Nb4InC2S (P-6m2)
functional: r²SCAN
mean Bader charge (Nb): 1.40 e
mean Bader charge (In): -0.55 e
mean Bader charge (C): -1.90 e
mean Bader charge (S): -1.26 e

Ga8CoDy2 (P4/mmm)
functional: r²SCAN
mean Bader charge (Dy): 1.35 e
mean Bader charge (Co): -0.56 e
mean Bader charge (Ga): -0.27 e

Ti5CuS10 (P-1)
functional: r²SCAN
mean Bader charge (Cu): 0.69 e
mean Bader charge (Ti): 1.82 e
mean Bader charge (S): -0.98 e

Tl2GeCl2F4 (C2/m)
functional: r2SCAN+rVV10
mean Bader charge (Tl): 0.84 e
mean Bader charge (Ge): 2.57 e
mean Bader charge (Cl): -0.61 e
mean Bader charge (F): -0.76 e

IrAgCs2F6 (Fm-3m)
functional: r²SCAN
mean Bader charge (Cs): 0.93 e
mean Bader charge (Ag): 0.84 e
mean Bader charge (Ir): 1.67 e
mean Bader charge (F): -0.73 e

AuPd8Sc2 (C2/m)
functional: r²SCAN
mean Bader charge (Sc): 1.63 e
mean Bader charge (Pd): -0.38 e
mean Bader charge (Au): -0.22 e

Fr2ZrBr6 (Fm-3m)
functional: r2SCAN+rVV10
mean Bader charge (Fr): 0.87 e
mean Bader charge (Zr): 2.28 e
mean Bader charge (Br): -0.67 e

Nd2CoS2O14Te2 (P-1)
functional: r2SCAN+U
mean Bader charge (Nd): 2.35 e
mean Bader charge (Co): 1.45 e
mean Bader charge (Te): 2.40 e
mean Bader charge (S): 4.09 e
mean Bader charge (O): -1.37 e

CaCu2Sb2 (I4/mmm)
functional: r²SCAN
mean Bader charge (Ca): 1.45 e
mean Bader charge (Cu): -0.04 e
mean Bader charge (Sb): -0.69 e

GaPd3 (P4/mbm)
functional: r²SCAN
mean Bader charge (Pd): -0.24 e
mean Bader charge (Ga): 0.72 e

SnAsTe3 (R3m)
functional: r2SCAN+rVV10
mean Bader charge (Sn): 0.72 e
mean Bader charge (As): 0.19 e
mean Bader charge (Te): -0.30 e

Ru2MnV5 (I4/mmm)
functional: r²SCAN
mean Bader charge (V): 0.66 e
mean Bader charge (Mn): -0.83 e
mean Bader charge (Ru): -1.25 e

Al2Ba (Fd-3m)
functional: r²SCAN
mean Bader charge (Ba): 0.99 e
mean Bader charge (Al): -0.49 e

TlLiSiF6 (P312)
functional: r²SCAN
mean Bader charge (Li): 0.92 e
mean Bader charge (Tl): 0.94 e
mean Bader charge (Si): 3.41 e
mean Bader charge (F): -0.88 e

Hf7B4C4 (Immm)
functional: r²SCAN
mean Bader charge (Hf): 1.86 e
mean Bader charge (B): -1.11 e
mean Bader charge (C): -2.15 e

TaCaBa2O6 (C2/m)
functional: r²SCAN
mean Bader charge (Ba): 1.60 e
mean Bader charge (Ca): 1.57 e
mean Bader charge (Ta): 2.99 e
mean Bader charge (O): -1.29 e

Al2CuS4 (Fd-3m)
functional: r²SCAN
mean Bader charge (Cu): 0.68 e
mean Bader charge (Al): 2.37 e
mean Bader charge (S): -1.35 e

ZnPt2Ba2 (Immm)
functional: r²SCAN
mean Bader charge (Ba): 1.18 e
mean Bader charge (Pt): -1.21 e
mean Bader charge (Zn): 0.07 e

Mo3Se2S4 (P3m1)
functional: r2SCAN+rVV10
mean Bader charge (Mo): 1.23 e
mean Bader charge (Se): -0.51 e
mean Bader charge (S): -0.67 e

Zn3Ca2Sr (P4/mmm)
functional: r²SCAN
mean Bader charge (Sr): 1.22 e
mean Bader charge (Ca): 1.29 e
mean Bader charge (Zn): -1.27 e

W2P3O12 (R-3)
functional: r2SCAN+U
mean Bader charge (W): 2.88 e
mean Bader charge (P): 3.92 e
mean Bader charge (O): -1.46 e

Rh5Fe (C2/m)
functional: r²SCAN
mean Bader charge (Fe): 0.71 e
mean Bader charge (Rh): -0.14 e

CoCuP2O7 (P1)
functional: r2SCAN+U
mean Bader charge (Cu): 1.33 e
mean Bader charge (Co): 1.49 e
mean Bader charge (P): 3.90 e
mean Bader charge (O): -1.52 e

Au8Ni4Ca (I4/mmm)
functional: r²SCAN
mean Bader charge (Ca): 1.49 e
mean Bader charge (Ni): 0.25 e
mean Bader charge (Au): -0.31 e

NbLa3Sb5 (P63/mcm)
functional: r2SCAN+rVV10
mean Bader charge (La): 1.47 e
mean Bader charge (Nb): 0.94 e
mean Bader charge (Sb): -1.07 e

Pd4LaAs3 (P4/mmm)
functional: r²SCAN
mean Bader charge (La): 1.61 e
mean Bader charge (Pd): -0.18 e
mean Bader charge (As): -0.29 e

VNbB4 (P6/mmm)
functional: r²SCAN
mean Bader charge (Nb): 1.40 e
mean Bader charge (V): 1.31 e
mean Bader charge (B): -0.68 e

filled skutterudite Ir4BaAs12
functional: r²SCAN
mean Bader charge (Ba): 1.30 e
mean Bader charge (Ir): -0.33 e
mean Bader charge (As): 0.00 e

PtRh6Fe5 (Cmmm)
functional: r²SCAN
mean Bader charge (Fe): 0.72 e
mean Bader charge (Rh): -0.50 e
mean Bader charge (Pt): -0.60 e

Cr2Sr3O8 (P-1)
functional: r2SCAN+U
mean Bader charge (Sr): 1.66 e
mean Bader charge (Cr): 2.08 e
mean Bader charge (O): -1.14 e

ScNb2C3 (Pnma)
functional: r²SCAN
mean Bader charge (Sc): 1.70 e
mean Bader charge (Nb): 1.90 e
mean Bader charge (C): -1.83 e

CuK2P2O7 (Pnma)
functional: r2SCAN+U
mean Bader charge (K): 0.88 e
mean Bader charge (Cu): 1.30 e
mean Bader charge (P): 3.85 e
mean Bader charge (O): -1.54 e